DFT results

[rev-vdW-DF2 on r2SCAN+rVV10 geometries] amorphous Si₄₀C₄₄H₆₀ (SiC:H, [H] = 42 at.%), reaction Si-CH3 + H2O → Si-OH + CH4 of one molecule with one Si-CH3 bond, lowest value found among bonds of this type (remark: barely checked against measurements; the glass is a bond-switching model; probably about 0.2 eV too low, to judge by coupled cluster on molecules): transition-state energy (relative to the free gas and the empty glass) = 1.54 eV
[r2SCAN meta-GGA] amorphous indium-gallium oxide (3:1 In:Ga), O atom (bonded to 3 In and 1 Ga; 2.61 Å from the defect) at an O vacancy holding one H (charge -1; as H on metal; the missing O was bonded to 3 In and 1 Ga; nearest metals Ga at 1.3 Å, In at 1.7 Å, In at 2.6 Å, In at 2.6 Å and In at 3.7 Å) (remark: not checked against measurements; a learned potential made the glass; metals trap two of the electrons, and in HSE06 such forms are almost never as stable as charge +1; without the cell's charged background, about 0.2 eV higher per unit of positive charge; with the core hole its sign may differ): initial-state O 1s binding-energy shift (relative to its element's mean in the defect-free film) = -0.11 eV, initial-state O 1s binding-energy shift (relative to the same atom without the defect) = -0.20 eV